Calculated properties

Calculations on AuGaSe₂ (space group Ibam) (temperature: 600, bands: hse06, carriers: holes, doping: 19) with perturbation theory (r2SCAN) yield an electronic contribution to the dielectric constant as entered in AMSET of 8.1.
Calculations on ordered CdSb₀.₅As₀.₅ (space group Pca2₁) with perturbation theory (r2SCAN) yield an electronic contribution to the dielectric constant as entered in AMSET of 19.6.
With perturbation theory (r2SCAN), we obtain for half-Heusler TiCoAs (temperature: 300, bands: hse06, carriers: holes, doping: 19) an electronic contribution to the dielectric constant as entered in AMSET of 17.7.
With perturbation theory (r2SCAN), we obtain for KCu2VTe4 (space group Ama2) (temperature: 600, bands: hse06, carriers: holes, doping: 19) an electronic contribution to the dielectric constant as entered in AMSET of 9.3.
With perturbation theory (r2SCAN), we obtain for Cd₄In₆Sb₁₂Te (space group I4̄3m) (temperature: 300, bands: hse06, carriers: electrons, doping: 19) an electronic contribution to the dielectric constant as entered in AMSET of 11.4.
With perturbation theory (r2SCAN), we obtain for CdAs₂ (space group I4₁22) (temperature: 300, bands: hse06, carriers: holes, doping: 19) an electronic contribution to the dielectric constant as entered in AMSET of 12.4.
Calculations on BiInSi₂Te₆ (space group R3) (temperature: 900, bands: hse06, carriers: electrons, doping: 19) with perturbation theory (r2SCAN) yield an electronic contribution to the dielectric constant as entered in AMSET of 12.2.
Calculations on ordered Tl₂SiTe₂.₅Se₀.₅ (space group P1̄) with perturbation theory (r2SCAN) yield an electronic contribution to the dielectric constant as entered in AMSET of 11.5.